At the RPBE level, N adatom on clean Mo(110) (areal density of adsorbates: 0.89 nm⁻²) shows a shortest bond from adsorbate N to surface Mo of 1.97 Å.